Computed values

[HSE06] monoclinic Ga2O3, Fe–Mg defect pair (Fe_Ga–Mg_Ga), ground-state structure at each charge state q (remark: the supercell may bias an open shell's anisotropy; not checked against measurements): thermodynamic transition level ε(0/-1) relative to the valence band maximum at a hydrostatic volumetric strain of -1.5% = 1.238 eV, thermodynamic transition level ε(0/-1) relative to the valence band maximum at a hydrostatic volumetric strain of +1.5% = 1.129 eV, CTL (0/-1) referenced to the valence band edge, -2% in-plane biaxial strain on (001) = 1.279 eV, CTL (0/-1) referenced to the valence band edge, +2% in-plane biaxial strain on (001) = 1.009 eV, ε(0/-1) − E_VBM under [100] uniaxial stress at -1% strain = 1.164 eV, ε(0/-1) − E_VBM under [100] uniaxial stress at +1% strain = 1.202 eV
[HSE06] cubic Sc2O3 (Ia-3), Al on Sc's site next to F on O's site, in its lowest form at each charge (remark: the supercell may bias an open shell's anisotropy; not checked against measurements): thermodynamic transition level ε(+1/0) relative to the valence band maximum at a hydrostatic volumetric strain of -1.5% = 5.371 eV, thermodynamic transition level ε(+1/0) relative to the valence band maximum at a hydrostatic volumetric strain of +1.5% = 5.332 eV, thermodynamic transition level +1/0 above the valence band edge for -2% biaxial strain on (001), in the most stable defect orientation = 5.338 eV, ε(+1/0) − E_VBM for the lowest-energy orientation under [110] uniaxial stress at -1% strain = 5.349 eV, ε(+1/0) − E_VBM for the lowest-energy orientation under [110] uniaxial stress at +1% strain = 5.334 eV
[HSE06] rutile SnO2 (P42/mnm), Al–Ga defect pair (Al_Sn–Ga_Sn), ground-state structure at each charge state q (remark: the pair may not be bound; the supercell may bias an open shell's anisotropy; not checked against measurements): thermodynamic transition level ε(-1/-2) relative to the valence band maximum at a hydrostatic volumetric strain of -1.5% = 1.515 eV, thermodynamic transition level ε(-1/-2) relative to the valence band maximum at a hydrostatic volumetric strain of +1.5% = 1.506 eV, CTL (-1/-2) referenced to the valence band edge, -2% in-plane biaxial strain on (001) = 1.524 eV, CTL (-1/-2) referenced to the valence band edge, +2% in-plane biaxial strain on (001) = 1.489 eV, ε(-1/-2) − E_VBM under [100] uniaxial stress at -1% strain = 1.516 eV, ε(-1/-2) − E_VBM under [100] uniaxial stress at +1% strain = 1.512 eV
[HSE06] HfZrO4 (Pc), La on Zr's site next to Sr on Hf's site, an ordered alloy, in its lowest form at each charge (remark: the pair may not be bound; its two charges lie on unlike sites or axes; not checked against measurements): thermodynamic transition level ε(-1/-3) relative to the valence band maximum at a hydrostatic volumetric strain of -1.5% = 1.483 eV, thermodynamic transition level ε(-1/-3) relative to the valence band maximum at a hydrostatic volumetric strain of +1.5% = 1.448 eV, CTL (-1/-3) referenced to the valence band edge, -2% in-plane biaxial strain on (001) = 1.486 eV, CTL (-1/-3) referenced to the valence band edge, +2% in-plane biaxial strain on (001) = 1.437 eV, ε(-1/-3) − E_VBM under [100] uniaxial stress at -1% strain = 1.469 eV, ε(-1/-3) − E_VBM under [100] uniaxial stress at +1% strain = 1.459 eV
[HSE06] wurtzite AlN (P63mc), Hf–Y defect pair (Hf_Al–Y_Al), ground-state structure at each charge state q (remark: its two charges lie on unlike sites or axes; not checked against measurements): thermodynamic transition level ε(+1/0) relative to the valence band maximum at a hydrostatic volumetric strain of -1.5% = 4.573 eV, thermodynamic transition level ε(+1/0) relative to the valence band maximum at a hydrostatic volumetric strain of +1.5% = 4.492 eV, CTL (+1/0) referenced to the valence band edge, -2% in-plane biaxial strain on (001) = 4.636 eV, CTL (+1/0) referenced to the valence band edge, +2% in-plane biaxial strain on (001) = 4.377 eV, ε(+1/0) − E_VBM for the lowest-energy orientation under [100] uniaxial stress at -1% strain = 4.548 eV, ε(+1/0) − E_VBM for the lowest-energy orientation under [100] uniaxial stress at +1% strain = 4.497 eV
[HSE06] m-ZrO2, Mg–Mg defect pair (Mg_Zr–Mg_Zr), ground-state structure at each charge state q (remark: the pair may not be bound; its two charges lie on unlike sites or axes; not checked against measurements): thermodynamic transition level ε(-2/-4) relative to the valence band maximum at a hydrostatic volumetric strain of -1.5% = 2.042 eV, thermodynamic transition level ε(-2/-4) relative to the valence band maximum at a hydrostatic volumetric strain of +1.5% = 1.948 eV, CTL (-2/-4) referenced to the valence band edge, -2% in-plane biaxial strain on (001) = 2.151 eV, CTL (-2/-4) referenced to the valence band edge, +2% in-plane biaxial strain on (001) = 1.888 eV, ε(-2/-4) − E_VBM under [100] uniaxial stress at -1% strain = 2.032 eV, ε(-2/-4) − E_VBM under [100] uniaxial stress at +1% strain = 1.951 eV
[HSE06] BN (F-43m), Mg–vacancy defect pair (Mg_B–v_N), ground-state structure at each charge state q (remark: not checked against measurements): thermodynamic transition level ε(+1/0) relative to the valence band maximum at a hydrostatic volumetric strain of -1.5% = 0.914 eV, thermodynamic transition level ε(+1/0) relative to the valence band maximum at a hydrostatic volumetric strain of +1.5% = 1.056 eV, thermodynamic transition level +1/0 above the valence band edge for -2% biaxial strain on (001), in the most stable defect orientation = 0.746 eV, thermodynamic transition level +1/0 above the valence band edge for +2% biaxial strain on (001), in the most stable defect orientation = 0.964 eV, ε(+1/0) − E_VBM for the lowest-energy orientation under [110] uniaxial stress at -1% strain = 0.922 eV, ε(+1/0) − E_VBM for the lowest-energy orientation under [110] uniaxial stress at +1% strain = 1.000 eV
[HSE06] diamond cubic Si (Fd-3m), In on Si's site next to interstitial Cr, in its lowest form at each charge: thermodynamic transition level ε(+1/0) relative to the valence band maximum at a hydrostatic volumetric strain of -1.5% = 0.349 eV, thermodynamic transition level ε(+1/0) relative to the valence band maximum at a hydrostatic volumetric strain of +1.5% = 0.342 eV, thermodynamic transition level +1/0 above the valence band edge for -2% biaxial strain on (001), in the most stable defect orientation = 0.346 eV, thermodynamic transition level +1/0 above the valence band edge for +2% biaxial strain on (001), in the most stable defect orientation = 0.242 eV, ε(+1/0) − E_VBM for the lowest-energy orientation under [110] uniaxial stress at -1% strain = 0.314 eV, ε(+1/0) − E_VBM for the lowest-energy orientation under [110] uniaxial stress at +1% strain = 0.324 eV
[HSE06] wurtzite GaN (P63mc), Mn on Ga's site next to S on N's site, in its lowest form at each charge (remark: the pair may not be bound; a doubtful electronic state; not checked against measurements): thermodynamic transition level ε(+2/+1) relative to the valence band maximum at a hydrostatic volumetric strain of -1.5% = 0.355 eV, CTL (+2/+1) referenced to the valence band edge, -2% in-plane biaxial strain on (001) = 0.393 eV, CTL (+2/+1) referenced to the valence band edge, +2% in-plane biaxial strain on (001) = 0.283 eV, ε(+2/+1) − E_VBM for the lowest-energy orientation under [100] uniaxial stress at -1% strain = 0.293 eV, ε(+2/+1) − E_VBM for the lowest-energy orientation under [100] uniaxial stress at +1% strain = 0.290 eV
[HSE06] monoclinic HfO2, W–Y defect pair (W_Hf–Y_Hf), ground-state structure at each charge state q (remark: the supercell may bias an open shell's anisotropy; not checked against measurements): thermodynamic transition level ε(0/-1) relative to the valence band maximum at a hydrostatic volumetric strain of -1.5% = 3.768 eV, thermodynamic transition level ε(0/-1) relative to the valence band maximum at a hydrostatic volumetric strain of +1.5% = 3.675 eV, CTL (0/-1) referenced to the valence band edge, -2% in-plane biaxial strain on (001) = 3.906 eV, CTL (0/-1) referenced to the valence band edge, +2% in-plane biaxial strain on (001) = 3.580 eV, ε(0/-1) − E_VBM under [100] uniaxial stress at -1% strain = 3.768 eV, ε(0/-1) − E_VBM under [100] uniaxial stress at +1% strain = 3.656 eV
[HSE06] cubic diamond (C), Al–Al defect pair (Al_C–Al_C), ground-state structure at each charge state q (remark: the pair may not be bound): thermodynamic transition level ε(0/-1) relative to the valence band maximum at a hydrostatic volumetric strain of -1.5% = 4.107 eV, thermodynamic transition level ε(0/-1) relative to the valence band maximum at a hydrostatic volumetric strain of +1.5% = 3.966 eV, thermodynamic transition level 0/-1 above the valence band edge for -2% biaxial strain on (001), in the most stable defect orientation = 3.844 eV, thermodynamic transition level 0/-1 above the valence band edge for +2% biaxial strain on (001), in the most stable defect orientation = 3.495 eV, ε(0/-1) − E_VBM for the lowest-energy orientation under [110] uniaxial stress at -1% strain = 4.012 eV, ε(0/-1) − E_VBM for the lowest-energy orientation under [110] uniaxial stress at +1% strain = 4.024 eV
[HSE06] alpha-Al2O3 (R-3c), Y on Al's site next to Zr on Al's site, in its lowest form at each charge (remark: the supercell may bias an open shell's anisotropy; its two charges lie on unlike sites or axes; not checked against measurements): thermodynamic transition level ε(0/-1) relative to the valence band maximum at a hydrostatic volumetric strain of -1.5% = 7.019 eV, thermodynamic transition level ε(0/-1) relative to the valence band maximum at a hydrostatic volumetric strain of +1.5% = 6.856 eV, CTL (0/-1) referenced to the valence band edge, -2% in-plane biaxial strain on (001) = 6.720 eV, CTL (0/-1) referenced to the valence band edge, +2% in-plane biaxial strain on (001) = 6.873 eV, ε(0/-1) − E_VBM for the lowest-energy orientation under [100] uniaxial stress at -1% strain = 6.883 eV, ε(0/-1) − E_VBM for the lowest-energy orientation under [100] uniaxial stress at +1% strain = 6.884 eV
[HSE06] ZB GaAs, Bi incorporated on the Ga sublattice, ground-state structure at each charge state q: thermodynamic transition level ε(+2/+1) relative to the valence band maximum at a hydrostatic volumetric strain of -1.5% = 0.307 eV, thermodynamic transition level ε(+2/+1) relative to the valence band maximum at a hydrostatic volumetric strain of +1.5% = 0.293 eV, CTL (+2/+1) referenced to the valence band edge, -2% in-plane biaxial strain on (001) = 0.225 eV, CTL (+2/+1) referenced to the valence band edge, +2% in-plane biaxial strain on (001) = 0.148 eV, ε(+2/+1) − E_VBM under [110] uniaxial stress at -1% strain = 0.241 eV, ε(+2/+1) − E_VBM under [110] uniaxial stress at +1% strain = 0.261 eV
[HSE06] 3C-GaP, Mo incorporated on the Ga sublattice, ground-state structure at each charge state q (remark: not checked against measurements): thermodynamic transition level ε(0/-1) relative to the valence band maximum at a hydrostatic volumetric strain of -1.5% = 1.446 eV, thermodynamic transition level ε(0/-1) relative to the valence band maximum at a hydrostatic volumetric strain of +1.5% = 1.464 eV, thermodynamic transition level 0/-1 above the valence band edge for -2% biaxial strain on (001), in the most stable defect orientation = 1.398 eV, thermodynamic transition level 0/-1 above the valence band edge for +2% biaxial strain on (001), in the most stable defect orientation = 1.357 eV, ε(0/-1) − E_VBM for the lowest-energy orientation under [110] uniaxial stress at -1% strain = 1.401 eV, ε(0/-1) − E_VBM for the lowest-energy orientation under [110] uniaxial stress at +1% strain = 1.430 eV
[HSE06] Si2N2O (Cmc21), Al on Si's site next to P on Si's site, in its lowest form at each charge (remark: the pair may not be bound; not checked against measurements): thermodynamic transition level ε(0/-2) relative to the valence band maximum at a hydrostatic volumetric strain of -1.5% = 5.463 eV, thermodynamic transition level ε(0/-2) relative to the valence band maximum at a hydrostatic volumetric strain of +1.5% = 5.270 eV, CTL (0/-2) referenced to the valence band edge, -2% in-plane biaxial strain on (001) = 5.645 eV, CTL (0/-2) referenced to the valence band edge, +2% in-plane biaxial strain on (001) = 5.133 eV, ε(0/-2) − E_VBM under [100] uniaxial stress at -1% strain = 5.393 eV, ε(0/-2) − E_VBM under [100] uniaxial stress at +1% strain = 5.331 eV
[HSE06] alpha-quartz GeO2, N–Y defect pair (N_O–Y_Ge), ground-state structure at each charge state q (remark: the pair may not be bound; the supercell may bias an open shell's anisotropy; its two charges lie on unlike sites or axes; not checked against measurements): thermodynamic transition level ε(0/-1) relative to the valence band maximum at a hydrostatic volumetric strain of -1.5% = 3.545 eV, thermodynamic transition level ε(0/-1) relative to the valence band maximum at a hydrostatic volumetric strain of +1.5% = 3.520 eV, CTL (0/-1) referenced to the valence band edge, +2% in-plane biaxial strain on (001) = 3.510 eV, ε(0/-1) − E_VBM for the lowest-energy orientation under [100] uniaxial stress at -1% strain = 3.554 eV, ε(0/-1) − E_VBM for the lowest-energy orientation under [100] uniaxial stress at +1% strain = 3.536 eV
[HSE06] Cu2O (Pn-3m), Cl on O's site next to a vacancy of O, in its lowest form at each charge (remark: the supercell may bias an open shell's anisotropy; a charge isn't stable at this strain; not checked against measurements): thermodynamic transition level ε(+1/0) relative to the valence band maximum at a hydrostatic volumetric strain of -1.5% = 1.411 eV, thermodynamic transition level ε(+1/0) relative to the valence band maximum at a hydrostatic volumetric strain of +1.5% = 1.618 eV, thermodynamic transition level +1/0 above the valence band edge for -2% biaxial strain on (001), in the most stable defect orientation = 1.394 eV, thermodynamic transition level +1/0 above the valence band edge for +2% biaxial strain on (001), in the most stable defect orientation = 1.454 eV, ε(+1/0) − E_VBM for the lowest-energy orientation under [110] uniaxial stress at -1% strain = 1.452 eV, ε(+1/0) − E_VBM for the lowest-energy orientation under [110] uniaxial stress at +1% strain = 1.468 eV
[HSE06] ZrSiO4 (I41/amd), La on Zr's site next to N on O's site, in its lowest form at each charge (remark: the spin is unsure; the pair may not be bound; the supercell may bias an open shell's anisotropy; not checked against measurements): thermodynamic transition level ε(0/-1) relative to the valence band maximum at a hydrostatic volumetric strain of -1.5% = 2.065 eV, thermodynamic transition level ε(0/-1) relative to the valence band maximum at a hydrostatic volumetric strain of +1.5% = 2.063 eV, CTL (0/-1) referenced to the valence band edge, -2% in-plane biaxial strain on (001) = 2.032 eV, CTL (0/-1) referenced to the valence band edge, +2% in-plane biaxial strain on (001) = 2.084 eV, ε(0/-1) − E_VBM for the lowest-energy orientation under [100] uniaxial stress at -1% strain = 2.072 eV, ε(0/-1) − E_VBM for the lowest-energy orientation under [100] uniaxial stress at +1% strain = 2.086 eV
[HSE06] 4H-SiC (P63mc), Ga on Si's site next to a vacancy of C, in its lowest form at each charge (remark: not checked against measurements): thermodynamic transition level ε(+1/0) relative to the valence band maximum at a hydrostatic volumetric strain of -1.5% = 2.096 eV, thermodynamic transition level ε(+1/0) relative to the valence band maximum at a hydrostatic volumetric strain of +1.5% = 2.101 eV, CTL (+1/0) referenced to the valence band edge, -2% in-plane biaxial strain on (001) = 1.817 eV, CTL (+1/0) referenced to the valence band edge, +2% in-plane biaxial strain on (001) = 2.161 eV, ε(+1/0) − E_VBM for the lowest-energy orientation under [100] uniaxial stress at -1% strain = 1.980 eV, ε(+1/0) − E_VBM for the lowest-energy orientation under [100] uniaxial stress at +1% strain = 2.099 eV
[HSE06] HfSiO4 (I41/amd), vanadium (V, which isn't a vacancy) on Hf's site, in its lowest form at each charge (remark: the supercell may bias an open shell's anisotropy; not checked against measurements): thermodynamic transition level ε(-1/-2) relative to the valence band maximum at a hydrostatic volumetric strain of -1.5% = 5.323 eV, thermodynamic transition level ε(-1/-2) relative to the valence band maximum at a hydrostatic volumetric strain of +1.5% = 4.990 eV, CTL (-1/-2) referenced to the valence band edge, -2% in-plane biaxial strain on (001) = 5.390 eV, CTL (-1/-2) referenced to the valence band edge, +2% in-plane biaxial strain on (001) = 4.929 eV, ε(-1/-2) − E_VBM for the lowest-energy orientation under [100] uniaxial stress at -1% strain = 5.226 eV, ε(-1/-2) − E_VBM for the lowest-energy orientation under [100] uniaxial stress at +1% strain = 5.119 eV